Q: What does r2SCAN give for an In atom (bonded to 5 O at 2.07 to 2.34 Å) in amorphous InGaZnO4 cooled from the melt at 3 K/ps (defect-free, quenched sample 4) (remark: such values missed their lab check, which had only other elements; a learned potential made the glass)?
A: The quadrupole coupling constant C_Q of ¹¹⁵In is 245 MHz and the electric field gradient asymmetry parameter is 0.76.